At the B2GP-PLYP-D3(BJ)//ωB97X-D3(BJ) level, the gas-phase dissociative ionization e⁻ + CH → C⁺ + H + 2 e⁻ (remark: not checked against measurements) shows a thermodynamic threshold energy at 0 K of 14.68 eV.
At the CCSD(T)//ωB97X-D3(BJ) level, dissociative ionization of gaseous AsClBr₂ into AsClBr + Br⁺ + 2 e⁻ by electron impact (remark: not checked against measurements) shows a thermodynamic threshold energy at 0 K of 14.18 eV.
At the B2GP-PLYP-D3(BJ)//ωB97X-D3(BJ) level, the gas-phase ion-pair formation e⁻ + BMeCl → BMe⁺ + Cl⁻ + e⁻ (remark: not checked against measurements) shows a thermodynamic threshold energy at 0 K of 9.22 eV.
At the ωB97M-V//ωB97X-D3(BJ) level, the Si(CF₃)⁺ (rearranged structure) + CF₃⁻ ion-pair channel of electron collisions with Si(CF₃)₂ in the gas phase (remark: not checked against measurements) shows a thermodynamic threshold energy at 0 K of 7.62 eV.
According to PBE0-D3(BJ)//ωB97X-D3(BJ), loss of a neutral Se atom on electron ionization of gaseous Se(CF₃) to leave CF₃⁺ and 2 free electrons (remark: not checked against measurements) has a thermodynamic threshold energy at 0 K of 11.68 eV.
According to CCSD(T)//ωB97X-D3(BJ), the formation of the TiHCl₂⁺/H⁻ ion pair in electron collisions with free TiH₂Cl₂ molecules (remark: not checked against measurements; some of this molecule's thresholds have a large triples correction; a ground state's spin is unsure) has a thermodynamic threshold energy at 0 K of 10.17 eV.
At the ωB97M-V//ωB97X-D3(BJ) level, electron-induced dipolar dissociation (DD) of an isolated Ag(N₂) molecule into [N₂]⁺ and Ag⁻ (remark: not checked against measurements; unsure, as CCSD(T) disagrees) shows a thermodynamic threshold energy at 0 K of 14.87 eV.
According to B2GP-PLYP-D3(BJ)//ωB97X-D3(BJ), dissociative electron ionisation of an isolated TeO(OH) molecule into Te(OH)⁺, atomic oxygen and 2 outgoing electrons (remark: not checked against measurements) has a thermodynamic threshold energy at 0 K of 12.33 eV.
At the CCSD(T)//ωB97X-D3(BJ) level, the dissociative ionization channel e⁻ + Pd(OAc) → OAc⁺ + Pd + 2e⁻ (gas phase, rearranged cation) (remark: not checked against measurements) shows a thermodynamic threshold energy at 0 K of 10.67 eV.
At the ωB97M-V//ωB97X-D3(BJ) level, the gas-phase dissociative ionization e⁻ + Si(OH)3(OMe) → Si(OH)2(OMe) + OH⁺ + 2 e⁻ (remark: not checked against measurements) shows a thermodynamic threshold energy at 0 K of 18.89 eV.
According to r2SCAN-D4//ωB97X-D3(BJ), the gas-phase dissociative electron attachment e⁻ + Te(tBu)2 → Te(tBu) + tBu⁻ (remark: not checked against measurements) has a thermodynamic threshold energy at 0 K of 1.88 eV.
At the r2SCAN-D4//ωB97X-D3(BJ) level, dissociative electron ionisation of an isolated MoO₂(NH₂) molecule into MoO(NH₂)⁺, atomic oxygen and 2 outgoing electrons (remark: not checked against measurements) shows a thermodynamic threshold energy at 0 K of 14.51 eV.
According to B2GP-PLYP-D3(BJ)//ωB97X-D3(BJ), the gas-phase ion-pair formation e⁻ + SeHF → SeF⁺ + H⁻ + e⁻ (remark: not checked against measurements) has a thermodynamic threshold energy at 0 K of 12.20 eV.
At the ωB97M-V//ωB97X-D3(BJ) level, the gas-phase dissociative ionization e⁻ + AlCl2(NHtBu) → AlCl(NHtBu)⁺ (rearranged) + Cl + 2 e⁻ (remark: not checked against measurements) shows a thermodynamic threshold energy at 0 K of 11.58 eV.
At the B2GP-PLYP-D3(BJ)//ωB97X-D3(BJ) level, dissociative electron attachment to gas-phase AlFCl₂ yielding F⁻ and AlCl₂ (remark: not checked against measurements) shows a thermodynamic threshold energy at 0 K of 3.19 eV.
At the CCSD(T)//ωB97X-D3(BJ) level, NH₂⁻ formation via the gas-phase ion-pair process V(NH₂) + e → NH₂⁻ + V⁺ + e (remark: not checked against measurements) shows a thermodynamic threshold energy at 0 K of 9.50 eV.